Calculated properties

r2SCAN ΔSCF on r2SCAN+rVV10 geometries run on hydroxylated hexagonal La2O3(0001) (10.0 OH/nm²), O atom (in CHO2; bonded to C, and to 2 La of the surface; accepting an H bond from O) of the adsorbed product of the step OH* + HCOOH → O2CH* + H2O, adsorbed at an areal density of 0.83/nm² (remark: its lab check passed, but had no case like this; one of several forms of this termination; the surface is metastable, as it has a lower form; the substrate's O line converged slowly; the product may have lower forms) finished: initial-state part of BE(O 1s) − BE(substrate O 1s) = 2.31 eV
r2SCAN ΔSCF on r2SCAN+rVV10 geometries run on bare monoclinic-phase HfO2 (-111) substrate, O atom (bonded to H and O, and to Hf of the surface; donating an H bond to O) of intact adsorbed H2O2, adsorbed at an areal density of 0.76/nm² (remark: its lab check passed, but had no case like this; at best metastable, as a reacted form is lower) finished: initial-state part of BE(O 1s) − BE(substrate O 1s) = 1.83 eV
r2SCAN ΔSCF run on ZrSiO4 (I41/amd), vacancy of Zr next to interstitial H, charge -1, atom: O with 1 O at 1.49 Å, 1 Si at 1.71 Å and 1 Zr at 2.39 Å, 2.3 Å from the defect (remark: such values missed their lab check) finished: O 1s initial-state CLS vs. defect-free bulk = 2.28 eV